Computed values

[r²SCAN+rVV10] Pt3Sn (111) on C (0001) (graphite structure): interfacial distance = 3.56 Å
[r²SCAN with HSE06 band edges] Zr2Pd in contact with β-Ga2O3 (001) (remark: this method failed its lab check): electron barrier height = -0.07 eV, hole barrier height = 4.26 eV
[r²SCAN+rVV10] triclinic HfZrO4 (001) [baddeleyite (001)]/MnS (100) junction: work per unit area to separate the interface into two free surfaces = 1.56 J m⁻², minimum interfacial distance = 2.03 Å, interface dipole (ID) = 0.19 eV
[HSE06 with spin–orbit coupling] AlN/GaN on AlN(0001) (remark: this method failed a lab check: barrier for holes): band offset VBM(AlN) − VBM(GaN) = -0.896 eV; vs observed: the interface of AlN with GaN: valence band offset 0.6 eV (GaN's edge is the higher, film, GaN/AlN order, SiC or Al2O3 substrate, XPS)